| Compound | Space group | Theory | Result |
|---|---|---|---|
| Ir<sub>2</sub>VIn | P4/mmm | r2SCAN | quadrupole coupling size (In) 102 MHz; highest NQR line (In) 17.1 MHz |
| Mg2NiTa2O8 | C2/c | r2SCAN+U | quadrupole coupling size (Ni) 8.76 MHz; highest NQR line (Ni) 4.38 MHz; field gradient Vzz (Ta) 14.6 ×10²¹ V/m²; field gradient's asymmetry (Ta) 0.35; quadrupole coupling size (Ta) 1115 MHz; highest NQR line (Ta) 236 MHz |
| BaAg<sub>2</sub>HfS<sub>4</sub> | I222 | r2SCAN+rVV10 | quadrupole coupling size (S) 9.12 MHz; highest NQR line (S) 4.57 MHz |
| K4NpO2(SO4)2Cl | P2/c | r2SCAN+U | quadrupole coupling size (Cl) 1.30 MHz; highest NQR line (Cl) 0.698 MHz |
| EuAlH<sub>5</sub> | P2<sub>1</sub>2<sub>1</sub>2<sub>1</sub> | r2SCAN | quadrupole coupling size (Al) 6.92 MHz; highest NQR line (Al) 2.00 MHz |
| CsInSnCl<sub>6</sub> | P312 | r2SCAN+rVV10 | quadrupole coupling size (Cl) 19.0 MHz; highest NQR line (Cl) 10.5 MHz |
| NaLiCd<sub>2</sub>Cl<sub>6</sub> | R3 | r2SCAN | quadrupole coupling size (Li) 0.010 MHz; highest NQR line (Li) 0.005 MHz |
| MnPd<sub>8</sub>Al<sub>2</sub> | C2/m | r2SCAN | quadrupole coupling size (Al) 3.68 MHz; highest NQR line (Al) 1.06 MHz |